According to r2SCAN on r2SCAN+rVV10 geometries, a Co atom (in C12H10Co2O6; bonded to 6 C and Co) of reacted dicobalt hexacarbonyl tert-butylacetylene (rearranged) on Mo(110) with one threefold-site O atom per two top-layer Mo atoms (2×1 periodicity) (adsorbate coverage of 0.55 per nm²) (remark: other products may be lower) has a Bader charge of Co (ground state) of 0.61 e, a Bader charge of Co (with the core hole, counting its charge) of 0.46 e and an adsorbate's gain of Bader electrons with the core hole (which overstates the charge transfer) of 0.79.